DFT results

With PBEsol at r²SCAN's lattice, we obtain for a Mg atom occupying a Si lattice site (MgSi) in β-trisilicon tetranitride (charge -1, Cs symmetry) an interatomic distance d_Mg–N from the defect Mg, averaged over 3 adjacent N atoms of 1.928 Å.
With transition-state theory on ωB97M-V//r²SCAN+rVV10, we obtain for the reaction C5HF6O2* + H* → Hhfac at a full inhibitor layer of hexafluoroacetylacetone (enol) (bound by Hhfac + OH* → C5HO2F6* + H2O; 2.5 per nm²) on amorphous HfO2 with 6.7 OH per nm² (1.19 nm² cell) (remark: r2SCAN+rVV10 missed its lab check on layers' densities and losses; one patch of a glass that a learned potential made) a forward activation energy from the Arrhenius equation at 250 °C of 1.76 eV, a log10[k₊ (s⁻¹)] for the forward reaction at 250 °C of -3.6, an Arrhenius activation energy for product desorption into the gas phase at 250 °C of 0.68 eV and a log10 k_des (k_des in s⁻¹) for the gaseous product at 250 °C of 12.4.